First-principles data

Q: What does DFT (r2SCAN) give for a neutral platinum-site vacancy (site 3 of 3) in tetragonal La2ScPt4Ga3 in P-4m2, #115 (30-atom host supercell)?
A: The mean outward relaxation of the nearest neighbours around the defect is 0.012 angstrom and the maximum host-atom displacement is 0.119 angstrom.

Task: estimate the DFT (r2SCAN) result for a neutral titanium-site vacancy in orthorhombic TiRhPdCu in Pmmm, #47 (32-atom host supercell).
Answer: mean outward relaxation of the nearest neighbours around the defect -0.015 angstrom and maximum host-atom displacement 0.080 angstrom

Task: estimate the DFT (r2SCAN) result for a neutral nickel-site vacancy (6-fold site) in monoclinic La2Ni3Ga2 in P21/m, #11 (28-atom host supercell).
Answer: mean outward relaxation of the nearest neighbours around the defect 0.101 angstrom and maximum host-atom displacement 0.131 angstrom

Q: What does DFT (r2SCAN) give for a neutral phosphorus-site vacancy in tetragonal CaPt4P2 in P42/mnm, #136 (28-atom host supercell)?
A: The mean outward relaxation of the nearest neighbours around the defect is 0.076 angstrom and the maximum host-atom displacement is 0.241 angstrom.